crystal; space group; method; remark; surface energy [J m⁻²]
Sc3Cu2Ga(10-10) slab; P-3m1; r²SCAN; perhaps lowered by a distortion; 1.41
Zn3Al2Te6(11-1) slab; C2; r2SCAN+rVV10; -; 0.54